Computed values

According to HSE06 on r2SCAN+rVV10 geometries, polar Pca2₁ ZrO2 containing Sr on 3.12% of cation sites together with compensating O-site vacancies on 1.56% of O sites ((111) film with εxx = εyy = -1% in the film plane, one Zr31SrO63 SQS supercell, homogeneous reversal, former spacer layers carrying the polarization afterwards and former polar layers acting as spacers) (remark: not checked against measurements) has an activation barrier for ferroelectric switching of 40.7 meV per formula unit.